DFT results

formula & symmetry & system & functional & remark & result \\
\hline
Nb₃Al & #223 & freestanding (100) thin film (t = 1.5 nm), 11-layer slab, Al/Nb-terminated on both sides & PBEsol on rescaled r²SCAN geometries & this method missed its lab check on elements' work functions & workfunction ϕ 4.28 eV \\
initially unpassivated rhodium (111) surface with iodine adsorbed to an areal density of 4.0 atoms/nm² & - & periodic surface cell, 0.75 nm² in area & RPBE//r²SCAN+rVV10 & r2SCAN+rVV10 missed its lab check on level shifts; r2SCAN+rVV10's magnetism here may be an artefact & electronic work function 4.16 eV; Φ(modified) − Φ(unmodified) -0.83 eV \\
initially unpassivated silver (111) surface with bromine adsorbed to an areal density of 10.4 atoms/nm² & - & periodic surface cell, 0.86 nm² in area & rev-vdW-DF2//r²SCAN+rVV10 & a rebuilt layer, which a real surface needn't reach; r2SCAN+rVV10 missed its lab check on level shifts & electronic work function 6.17 eV; Φ(modified) − Φ(unmodified) 1.44 eV \\
O adlayer on θ-CuAl₂(101) (Al/Cu termination) & - & slab area 1.41 × 10⁻¹⁴ cm² per cell & rev-vdW-DF2 & - & φ (coverage 0.7 nm⁻²) 4.58 eV; q_Bader per adsorbate (average, 0.7 nm⁻²) -1.79 e \\
initially bare NiSi(010), in the setting Pnma, whose b is the shortest axis, after adsorbing 3.5 O per nm² & - & 1.13 nm² cell & r²SCAN+rVV10 & a rebuilt layer, which a real surface needn't reach; the starting surface has a lower form & electronic work function 5.17 eV; Φ(modified) − Φ(unmodified) 0.39 eV \\
initially unpassivated gold (111) surface with fluorine adsorbed to an areal density of 13.7 atoms/nm² & - & periodic surface cell, 0.87 nm² in area & RPBE//r²SCAN+rVV10 & a rebuilt layer, which a real surface needn't reach; r2SCAN+rVV10 missed its lab check on level shifts & electronic work function 6.92 eV; Φ(modified) − Φ(unmodified) 1.93 eV \\